Computed values

Compound; Method; Remark; Segregation energy from its most stable site in bulk Ru (negative if bound) [eV]
Ge diffusion along the (10-12)[1-210] symmetric tilt grain boundary in hcp Ru; DFT-PBEsol; the same calculation in r2SCAN missed its lab check; -0.85